When tetragonal ZnAs$_2$ [I4$_1$/amd] is calculated with r²SCAN+rVV10, the net magnetic moment μ is 0.00 μB/atom. When orthorhombic CaNiIn$_2$O$_5$ [Pbam] is calculated with r²SCAN+U (remark: the magnetic order is undecided), the net magnetic moment μ is 0.00 μB/atom. When orthorhombic NbMn$_3$Al$_8$ [Pmmm] is calculated with r2SCAN, the net magnetic moment μ is 0.00 μB/atom. We ran r2SCAN on monoclinic Ca$_3$Hf$_2$Ge [P2$_1$/m] and found that its net magnetic moment μ is 0.06 μB/atom. When monoclinic Sr$_2$Co$_2$ScN$_3$ [C2/m] is calculated with r2SCAN, the net magnetic moment μ is 0.00 μB/atom. We ran r2SCAN on LaY2H6 [I4/mmm] and found that its net magnetic moment μ is 0.00 μB/atom. We ran r2SCAN on Au2InSn2Si3 [R-3m] and found that its net magnetic moment μ is 0.00 μB/atom. We ran r2SCAN on trigonal CaCo$_2$N$_2$ [P$\bar{3}$m1] and found that its net magnetic moment μ is 0.00 μB/atom. When orthorhombic MnFe$_5$B$_3$ [C222] is calculated with r2SCAN, the net magnetic moment μ is 1.61 μB/atom. We ran r2SCAN on K2NaCr3H12 [Pmna] and found that its net magnetic moment μ is 0.00 μB/atom. When orthorhombic YCr$_2$As$_3$ [Cmcm] is calculated with r²SCAN+rVV10, the net magnetic moment μ is 0.04 μB/atom. When hexagonal BaAgAs [P6$_3$/mmc] is calculated with HSEsol, the net magnetic moment μ is 0.00 μB/atom. When monoclinic Nd$_2$Tb$_4$O$_9$ [C2/m] is calculated with r2SCAN (remark: 4f moments left out), the net magnetic moment μ is 0.00 μB/atom. We ran r2SCAN on orthorhombic Ca$_3$AsP [Ibca] and found that its net magnetic moment μ is 0.00 μB/atom. We ran PBEsol on hexagonal Sc$_2$Co$_3$Si [P6$_3$/mmc] and found that its net magnetic moment μ is 0.00 μB/atom. We ran r2SCAN on fcc Y [Fm-3m] and found that its net magnetic moment μ is 0.00 μB/atom. We ran r²SCAN+rVV10 on CrIr2O7 [P21/c] (remark: the magnetic order is undecided) and found that its net magnetic moment μ is 0.18 μB/atom. We ran r²SCANh on orthorhombic TiP$_2$S$_6$ [Fdd2] and found that its net magnetic moment μ is 0.00 μB/atom. We ran r2SCAN on tetragonal TiRu$_2$ [I4/mmm] and found that its net magnetic moment μ is 0.00 μB/atom. We ran r2SCAN on triclinic ScTi$_9$N$_9$ [P$\bar{1}$] and found that its net magnetic moment μ is 0.00 μB/atom. When orthorhombic Na$_4$Li$_2$Cu$_4$SiTe$_7$ [C222$_1$] is calculated with HSEsol, the net magnetic moment μ is 0.00 μB/atom. When beta-Fe$_2$O(PO$_4$) is calculated with r²SCANh, the net magnetic moment μ is 0.00 μB/atom. We ran r2SCAN on tetragonal Ba$_8$Mo$_8$O$_{23}$ [P4/mmm] (remark: the magnetic order is undecided) and found that its net magnetic moment μ is 0.00 μB/atom. We ran r²SCAN+rVV10 on orthorhombic Cu(OH)Br [Pbca] and found that its net magnetic moment μ is 0.00 μB/atom.